- Cs2NaMnF6 [C2/m], at 300 K: r²SCAN+U phonon frequency below which 50% of the heat is carried 36 1/cm, phonon frequency below which 90% of the heat is carried 102 1/cm
- GaSiTe [R3̄m], at T = 600 K: r²SCAN+rVV10 phonon frequency below which 50% of the heat is carried 57 1/cm, phonon frequency below which 90% of the heat is carried 168 1/cm
- Sn₂HgMgAs₄ [I4̄], at T = 600 K: r²SCAN+rVV10 phonon frequency below which 50% of the heat is carried 21 1/cm, phonon frequency below which 90% of the heat is carried 90 1/cm
- BaGeTeO₆ [P3̄1c], at T = 300 K: r2SCAN meta-GGA phonon frequency below which 50% of the heat is carried 70 1/cm, phonon frequency below which 90% of the heat is carried 272 1/cm
- GeP₂S₆ [R3], at T = 300 K: r²SCAN+rVV10 phonon frequency below which 50% of the heat is carried 54 1/cm, phonon frequency below which 90% of the heat is carried 88 1/cm
- ordered Bi₂Te₁.₅S₁.₅ [R3m], at T = 300 K: r²SCAN+rVV10 phonon frequency below which 50% of the heat is carried 27 1/cm, phonon frequency below which 90% of the heat is carried 71 1/cm
- IrP₂O₇ [P1̄], at T = 300 K: r2SCAN meta-GGA phonon frequency below which 50% of the heat is carried 57 1/cm, phonon frequency below which 90% of the heat is carried 160 1/cm
- NiCrO₅P [C2/c], at T = 300 K: r²SCAN+U phonon frequency below which 50% of the heat is carried 94 1/cm, phonon frequency below which 90% of the heat is carried 226 1/cm
- lonsdaleite Ge, at T = 300 K: r2SCAN meta-GGA phonon frequency below which 50% of the heat is carried 59 1/cm, phonon frequency below which 90% of the heat is carried 140 1/cm
- elpasolite YNaCs₂F₆, at T = 300 K: r2SCAN meta-GGA phonon frequency below which 50% of the heat is carried 42 1/cm, phonon frequency below which 90% of the heat is carried 182 1/cm
- TaFe₃Sr₃Si₂O₁₄ [P321], at T = 300 K: r²SCAN+U phonon frequency below which 50% of the heat is carried 63 1/cm, phonon frequency below which 90% of the heat is carried 305 1/cm
- Sr6GaRu2O12 [C2/m], at 600 K: r2SCAN meta-GGA phonon frequency below which 50% of the heat is carried 58 1/cm, phonon frequency below which 90% of the heat is carried 224 1/cm
- CoSO₄F [P1̄], at T = 300 K: r²SCAN+U phonon frequency below which 50% of the heat is carried 73 1/cm, phonon frequency below which 90% of the heat is carried 249 1/cm
- Tm₂OS₂ [P2₁/c], at T = 600 K: r2SCAN meta-GGA phonon frequency below which 50% of the heat is carried 43 1/cm, phonon frequency below which 90% of the heat is carried 134 1/cm
- GeAsSe [Pnna], at T = 300 K: r²SCAN+rVV10 phonon frequency below which 50% of the heat is carried 37 1/cm, phonon frequency below which 90% of the heat is carried 105 1/cm
- MgCu₂O₄ [I4₁/a], at T = 300 K: r2SCAN meta-GGA phonon frequency below which 50% of the heat is carried 78 1/cm, phonon frequency below which 90% of the heat is carried 227 1/cm
- RaTlIO₆ [P312], at T = 300 K: r2SCAN meta-GGA phonon frequency below which 50% of the heat is carried 35 1/cm, phonon frequency below which 90% of the heat is carried 140 1/cm
- CsGdSiS4 [P212121], at 300 K: r²SCAN+rVV10 phonon frequency below which 50% of the heat is carried 36 1/cm, phonon frequency below which 90% of the heat is carried 116 1/cm
- ZrSeS [P21/m], at 300 K: r²SCAN+rVV10 phonon frequency below which 50% of the heat is carried 44 1/cm, phonon frequency below which 90% of the heat is carried 122 1/cm
- W₂CaO₆ [C2/m], at T = 600 K: r²SCAN+U phonon frequency below which 50% of the heat is carried 63 1/cm, phonon frequency below which 90% of the heat is carried 263 1/cm
- AgSbTeO₆ [P3̄1c], at T = 300 K: r2SCAN meta-GGA phonon frequency below which 50% of the heat is carried 105 1/cm, phonon frequency below which 90% of the heat is carried 297 1/cm
- Ni₃K₂S₄ [Fddd], at T = 300 K: r2SCAN meta-GGA phonon frequency below which 50% of the heat is carried 62 1/cm, phonon frequency below which 90% of the heat is carried 169 1/cm
- orthorhombic perovskite RhPrO₃, at T = 600 K: r2SCAN meta-GGA phonon frequency below which 50% of the heat is carried 72 1/cm, phonon frequency below which 90% of the heat is carried 215 1/cm
- SrScO₅As [C2/c], at T = 600 K: r2SCAN meta-GGA phonon frequency below which 50% of the heat is carried 90 1/cm, phonon frequency below which 90% of the heat is carried 593 1/cm